At the ωB97M(2)//PBE0-D3(BJ) level, the gas-phase reaction TaCl4(hmds) → TaCl4 + hmds (hmds: bis(trimethylsilyl)amido) (remark: not checked against measurements) shows a BDE_298 of 389.5 kJ/mol.
According to PBE0-D3(BJ), the gas-phase reaction Ir(Me-amd)3 → Ir(Me-amd)2 + Me-amd (Me-amd: N,N'-dimethylacetamidinato) (remark: not checked against measurements) has a BDE_298 of 264.0 kJ/mol and an entropy change of the reaction at 298 K and 1 bar of 197 J/(mol K).
According to CCSD(T)//PBE0-D3(BJ), the gas-phase reaction Zn(acac)2(OH2) → Zn(acac)2 + H2O (acac: acetylacetonato) (remark: not checked against measurements; a ligand is only loosely held) has a BDE_298 of 23.1 kJ/mol.
According to ωB97M-V//PBE0-D3(BJ), the gas-phase reaction Fe(vtms)(CO)4 → Fe(CO)4 + SiMe3(vinyl) (vtms: vinyltrimethylsilane) (remark: this method missed its lab check; unsure, as CCSD(T) disagrees; a ground state's spin is unsure) has a BDE_298 of 113.7 kJ/mol, a reaction Gibbs energy, Δ_rG, at T = 298 K and p = 1 bar of 49 kJ/mol, a reaction Gibbs energy, Δ_rG, at T = 500 K and p = 1 bar of 3 kJ/mol and a reaction Gibbs energy, Δ_rG, at T = 700 K and p = 1 bar of -41 kJ/mol.
According to r2SCAN-D4//PBE0-D3(BJ), the gas-phase reaction SiH3(NiPr2) → SiH2(NiPr2) + H has a BDE_298 of 350.9 kJ/mol.
According to CCSD(T)//PBE0-D3(BJ), the gas-phase reaction BHF2 → BF2 + H (remark: not checked against measurements) has a BDE_298 of 455.2 kJ/mol.
According to ωB97M-V//PBE0-D3(BJ), the gas-phase reaction SnCl4(NH2Me) → SnCl4 + MeNH2 (remark: not checked against measurements) has a BDE_298 of 78.0 kJ/mol, a reaction Gibbs energy, Δ_rG, at T = 298 K and p = 1 bar of 33 kJ/mol, a reaction Gibbs energy, Δ_rG, at T = 500 K and p = 1 bar of 2 kJ/mol and a reaction Gibbs energy, Δ_rG, at T = 700 K and p = 1 bar of -29 kJ/mol.
At the PBE0-D3(BJ) level, the gas-phase reaction Ti(tBu)(NMe2)3 → Ti(NMe2)3 + tBu shows a BDE_298 of 208.0 kJ/mol and an entropy change of the reaction at 298 K and 1 bar of 208 J/(mol K).
According to ωB97M-V//PBE0-D3(BJ), the gas-phase reaction GeF2 → GeF + F has a BDE_298 of 548.2 kJ/mol, a reaction Gibbs energy, Δ_rG, at T = 298 K and p = 1 bar of 512 kJ/mol, a reaction Gibbs energy, Δ_rG, at T = 500 K and p = 1 bar of 487 kJ/mol and a reaction Gibbs energy, Δ_rG, at T = 700 K and p = 1 bar of 461 kJ/mol.
According to ωB97M(2)//PBE0-D3(BJ), the gas-phase reaction InH(NMe2)2 → In(NMe2)2 + H (remark: not checked against measurements) has a BDE_298 of 296.9 kJ/mol.
According to ωB97M(2)//PBE0-D3(BJ), the gas-phase reaction Mo(NtBu)2(NH2)2 → Mo(NtBu)2(NH2) + NH2 (remark: not checked against measurements) has a BDE_298 of 357.3 kJ/mol.
At the ωB97M-V//PBE0-D3(BJ) level, the gas-phase reaction PbBr2 → PbBr + Br (remark: spin-orbit coupling is treated only roughly) shows a BDE_298 of 263.6 kJ/mol, a reaction Gibbs energy, Δ_rG, at T = 298 K and p = 1 bar of 230 kJ/mol, a reaction Gibbs energy, Δ_rG, at T = 500 K and p = 1 bar of 206 kJ/mol and a reaction Gibbs energy, Δ_rG, at T = 700 K and p = 1 bar of 182 kJ/mol.
According to CCSD(T)//PBE0-D3(BJ), the gas-phase reaction SnCl3(hfac) → SnCl3 + hfac (hfac: hexafluoroacetylacetonato) (remark: not checked against measurements) has a BDE_298 of 298.4 kJ/mol.
According to PBE0-D3(BJ), the gas-phase reaction ZrCl3(dmp) → ZrCl3 + dmp (dmp: 3-dimethylaminopropyl) (remark: not checked against measurements) has a BDE_298 of 354.4 kJ/mol and an entropy change of the reaction at 298 K and 1 bar of 216 J/(mol K).
According to ωB97M-V//PBE0-D3(BJ), the gas-phase reaction Ca(OiPr)2 → Ca(OiPr) + OiPr (remark: not checked against measurements) has a BDE_298 of 408.6 kJ/mol, a reaction Gibbs energy, Δ_rG, at T = 298 K and p = 1 bar of 362 kJ/mol, a reaction Gibbs energy, Δ_rG, at T = 500 K and p = 1 bar of 327 kJ/mol and a reaction Gibbs energy, Δ_rG, at T = 700 K and p = 1 bar of 293 kJ/mol.
At the PBE0-D3(BJ) level, the gas-phase reaction Mn(CF3)(CO)5 → Mn(CO)5 + CF3 shows a BDE_298 of 212.0 kJ/mol and an entropy change of the reaction at 298 K and 1 bar of 171 J/(mol K).